Simulation summary

Task: estimate the r2SCAN result for Al₂Ga₂Rh₂Mn (011̄5) in R3̄m, no. 166 (remark: on (01−15), next to Rh).
Answer: dissociation barrier of adsorbed H₂ (r2SCAN) 0.09 eV and transition-state energy E_TS for dissociative adsorption of H₂ (r²SCAN) -0.28 eV

Q: What does r2SCAN give for Ga₈Pd₃Tb₃ (001) in Immm, no. 71 (remark: on (001), nearest to Ga and Tb)?
A: The dissociation barrier of adsorbed H₂ (r2SCAN) is 0.18 eV and the transition-state energy E_TS for dissociative adsorption of H₂ (r²SCAN) is -0.01 eV.

Task: estimate the r2SCAN result for Mg₂SrN₂ (011̄1) in P3̄m1, no. 164 (remark: on (01−11), nearest to N and Sr).
Answer: dissociation barrier of adsorbed H₂ (r2SCAN) 0.05 eV

Q: What does r2SCAN give for Be₂MgS₃ (010) in Cc, no. 9 (remark: on (010), next to Be and S)?
A: The dissociation barrier of adsorbed H₂ (r2SCAN) is 1.48 eV, the r2SCAN H₂(g) dissociative chemisorption barrier is 1.31 eV, the DFT-r2SCAN energy of side-by-side H₂ dissociation products is 1.09 eV and the transition-state energy E_TS for dissociative adsorption of H₂ (r²SCAN) is 1.31 eV.

Q: What does r2SCAN give for the (010) surface of Zr5Pd5Cu2Au8 in P2/c (remark: on (010), next to Au and Zr)?
A: The dissociation barrier of adsorbed H₂ (r2SCAN) is 0.36 eV, the r2SCAN H₂(g) dissociative chemisorption barrier is 0 eV, the DFT-r2SCAN energy of side-by-side H₂ dissociation products is -0.15 eV and the transition-state energy E_TS for dissociative adsorption of H₂ (r²SCAN) is 0.00 eV.

Q: What does r2SCAN give for CoFeSi₂ (110) in Fm3̄m, no. 225 (remark: on (110), next to Co)?
A: The dissociation barrier of adsorbed H₂ (r2SCAN) is 0.24 eV, the r2SCAN H₂(g) dissociative chemisorption barrier is 0.12 eV and the transition-state energy E_TS for dissociative adsorption of H₂ (r²SCAN) is 0.12 eV.

Task: estimate the r2SCAN result for Pd₂Os₅ (0001) in R3̄m, no. 166 (remark: on (0001), next to Pd).
Answer: dissociation barrier of adsorbed H₂ (r2SCAN) 0.11 eV, transition-state energy E_TS for dissociative adsorption of H₂ (r²SCAN) -0.04 eV and DFT-r2SCAN energy of side-by-side H₂ dissociation products -0.69 eV

Task: estimate the r2SCAN result for HfY₄N₅ (001) in I4/m, no. 87 (remark: on the second side of (001), next to Hf and N).
Answer: dissociation barrier of adsorbed H₂ (r2SCAN) 0.42 eV, r2SCAN H₂(g) dissociative chemisorption barrier 0.31 eV, DFT-r2SCAN energy of side-by-side H₂ dissociation products -0.18 eV and transition-state energy E_TS for dissociative adsorption of H₂ (r²SCAN) 0.31 eV

Q: What does r2SCAN give for the (110) surface of Rh2Pd6ZnIn7 in Fd-3m (remark: on the RhPd3ZnIn3 side of (110), next to Rh)?
A: The dissociation barrier of adsorbed H₂ (r2SCAN) is 0.03 eV, the transition-state energy E_TS for dissociative adsorption of H₂ (r²SCAN) is -0.42 eV and the DFT-r2SCAN energy of side-by-side H₂ dissociation products is -0.54 eV.

Q: What does r2SCAN give for TaSr₂N₃ (100) in Cmc2₁, no. 36 (remark: on (100), next to N and Sr)?
A: The dissociation barrier of adsorbed H₂ (r2SCAN) is 0.01 eV, the transition-state energy E_TS for dissociative adsorption of H₂ (r²SCAN) is -0.11 eV and the DFT-r2SCAN energy of side-by-side H₂ dissociation products is -0.61 eV.

Q: What does r2SCAN give for Ga₄ZnCo₂Ge (1̄11) in P1̄, no. 2 (remark: on the CoGaGe side of (−111), next to Co)?
A: The dissociation barrier of adsorbed H₂ (r2SCAN) is 0.06 eV and the DFT-r2SCAN energy of side-by-side H₂ dissociation products is -0.77 eV.

Task: estimate the r2SCAN result for ordered Mg₁.₅Cd₀.₅RhCuSb₂ (001) in P4̄m2, no. 115 (remark: on the first side of (001), next to Cu).
Answer: dissociation barrier of adsorbed H₂ (r2SCAN) 0.63 eV, r2SCAN H₂(g) dissociative chemisorption barrier 0.49 eV and transition-state energy E_TS for dissociative adsorption of H₂ (r²SCAN) 0.49 eV

Q: What does r2SCAN give for Pb₂Ba₃O₃ (100) in Cmcm, no. 63 (remark: on the BaO side of (100), nearest to Ba and O)?
A: The dissociation barrier of adsorbed H₂ (r2SCAN) is 0.14 eV, the r2SCAN H₂(g) dissociative chemisorption barrier is 0.05 eV and the transition-state energy E_TS for dissociative adsorption of H₂ (r²SCAN) is 0.05 eV.

Task: estimate the r2SCAN result for La₃GeTe₂ (001) in Immm, no. 71 (remark: on (001), next to Ge and La).
Answer: dissociation barrier of adsorbed H₂ (r2SCAN) 0.43 eV, r2SCAN H₂(g) dissociative chemisorption barrier 0.3 eV, DFT-r2SCAN energy of side-by-side H₂ dissociation products 0.09 eV and transition-state energy E_TS for dissociative adsorption of H₂ (r²SCAN) 0.30 eV

Task: estimate the r2SCAN result for YNaSiO₄ (010) in Pnma, no. 62 (remark: on (010), next to Na, O and Y).
Answer: dissociation barrier of adsorbed H₂ (r2SCAN) 0.08 eV, transition-state energy E_TS for dissociative adsorption of H₂ (r²SCAN) -0.14 eV and DFT-r2SCAN energy of side-by-side H₂ dissociation products -0.35 eV

Task: estimate the r2SCAN result for the (11-20) surface of RhPdCu3Be5 in R3m (remark: on (11−20), next to Rh).
Answer: dissociation barrier of adsorbed H₂ (r2SCAN) 0.01 eV and transition-state energy E_TS for dissociative adsorption of H₂ (r²SCAN) -0.51 eV

Q: What does r2SCAN give for TiBaN₂ (001) in P4/nmm, no. 129 (remark: on (001), nearest to Ba and N)?
A: The dissociation barrier of adsorbed H₂ (r2SCAN) is 0.09 eV and the transition-state energy E_TS for dissociative adsorption of H₂ (r²SCAN) is 0.00 eV.

Q: What does r2SCAN give for Ga₃Mo₃Si₂As (201̄) in C2, no. 5 (remark: on (20−1), next to Mo)?
A: The dissociation barrier of adsorbed H₂ (r2SCAN) is 0.15 eV, the transition-state energy E_TS for dissociative adsorption of H₂ (r²SCAN) is -0.51 eV and the DFT-r2SCAN energy of side-by-side H₂ dissociation products is -0.71 eV.

Task: estimate the r2SCAN result for SnZnRhLi (111) in F4̄3m, no. 216 (remark: on the Zn side of (111), next to Rh).
Answer: dissociation barrier of adsorbed H₂ (r2SCAN) 0.00 eV and DFT-r2SCAN energy of side-by-side H₂ dissociation products -0.44 eV

Q: What does r2SCAN give for the (100) surface of ScHf6N8 in Fm-3m (remark: on the ScHf2N4 side of (100), next to Hf and N)?
A: The dissociation barrier of adsorbed H₂ (r2SCAN) is 0.29 eV, the r2SCAN H₂(g) dissociative chemisorption barrier is 0.1 eV, the DFT-r2SCAN energy of side-by-side H₂ dissociation products is -0.91 eV and the transition-state energy E_TS for dissociative adsorption of H₂ (r²SCAN) is 0.10 eV.

Q: What does r2SCAN give for the (103) surface of Sc4SeS4 in P-1 (remark: on (103), next to Sc and Se)?
A: The dissociation barrier of adsorbed H₂ (r2SCAN) is 1.57 eV, the r2SCAN H₂(g) dissociative chemisorption barrier is 1.39 eV, the DFT-r2SCAN energy of side-by-side H₂ dissociation products is 1.33 eV and the transition-state energy E_TS for dissociative adsorption of H₂ (r²SCAN) is 1.39 eV.

Q: What does r2SCAN give for Ta₂TiSi₆ (001) in C222, no. 21 (remark: on the TaSi2 side of (001), next to Ta)?
A: The dissociation barrier of adsorbed H₂ (r2SCAN) is 0.19 eV and the transition-state energy E_TS for dissociative adsorption of H₂ (r²SCAN) is -0.38 eV.

Task: estimate the r2SCAN result for SnGa₃Co₄ (110) in Im3̄m, no. 229 (remark: on the CoGa side of (110), next to Co).
Answer: dissociation barrier of adsorbed H₂ (r2SCAN) 0.08 eV, transition-state energy E_TS for dissociative adsorption of H₂ (r²SCAN) -0.32 eV and DFT-r2SCAN energy of side-by-side H₂ dissociation products -0.51 eV

Q: What does r2SCAN give for the (001) surface of TiNi15Cu14H16 in P4 (remark: on the second side of (001), next to Ni)?
A: The dissociation barrier of adsorbed H₂ (r2SCAN) is 0.51 eV, the r2SCAN H₂(g) dissociative chemisorption barrier is 0.27 eV, the DFT-r2SCAN energy of side-by-side H₂ dissociation products is 0.22 eV and the transition-state energy E_TS for dissociative adsorption of H₂ (r²SCAN) is 0.27 eV.

Q: What does r2SCAN give for RhY₉Te₈ (21̄1̄6) in R3̄, no. 148 (remark: on (2−1−16), next to Rh and Y)?
A: The dissociation barrier of adsorbed H₂ (r2SCAN) is 0.15 eV, the transition-state energy E_TS for dissociative adsorption of H₂ (r²SCAN) is -0.08 eV and the DFT-r2SCAN energy of side-by-side H₂ dissociation products is -0.75 eV.

Task: estimate the r2SCAN result for Au₇Ni (111) in Fm3̄m, no. 225 (remark: on the NiAu3 side of (111), next to Au and Ni).
Answer: dissociation barrier of adsorbed H₂ (r2SCAN) 0.28 eV, transition-state energy E_TS for dissociative adsorption of H₂ (r²SCAN) -0.22 eV and DFT-r2SCAN energy of side-by-side H₂ dissociation products -0.48 eV

Task: estimate the r2SCAN result for MgTm₆S₈ (100) in Fm3̄m, no. 225 (remark: on the TmS side of (100), next to Tm).
Answer: dissociation barrier of adsorbed H₂ (r2SCAN) 0.73 eV, r2SCAN H₂(g) dissociative chemisorption barrier 0.59 eV, DFT-r2SCAN energy of side-by-side H₂ dissociation products -0.16 eV and transition-state energy E_TS for dissociative adsorption of H₂ (r²SCAN) 0.59 eV

Task: estimate the r2SCAN result for the (0001) surface of Ni2Cu2Zn3Sn in P63/mmc (remark: on (0001), next to Ni).
Answer: dissociation barrier of adsorbed H₂ (r2SCAN) 0.19 eV and transition-state energy E_TS for dissociative adsorption of H₂ (r²SCAN) -0.19 eV

Q: What does r2SCAN give for SnCo₂Sb (112̄2) in P6̄m2, no. 187 (remark: on (11−22), next to Co)?
A: The dissociation barrier of adsorbed H₂ (r2SCAN) is 0.05 eV, the transition-state energy E_TS for dissociative adsorption of H₂ (r²SCAN) is -0.22 eV and the DFT-r2SCAN energy of side-by-side H₂ dissociation products is -0.23 eV.

Task: estimate the r2SCAN result for LaBaSiO₃N (101) in Pnma, no. 62 (remark: on (101), next to Ba and La).
Answer: dissociation barrier of adsorbed H₂ (r2SCAN) 0.03 eV and transition-state energy E_TS for dissociative adsorption of H₂ (r²SCAN) -0.08 eV

Task: estimate the r2SCAN result for In₂Au₁₅Cu₂Nb (321̄) in C2/m, no. 12 (remark: on (32−1), next to Nb).
Answer: dissociation barrier of adsorbed H₂ (r2SCAN) 0.29 eV and transition-state energy E_TS for dissociative adsorption of H₂ (r²SCAN) -0.28 eV

Task: estimate the r2SCAN result for ZnCu₁₆NiGe₆ (001) in Pm, no. 6 (remark: on the NiCu2Ge3 side of (001), next to Ni).
Answer: dissociation barrier of adsorbed H₂ (r2SCAN) 0.32 eV and transition-state energy E_TS for dissociative adsorption of H₂ (r²SCAN) -0.09 eV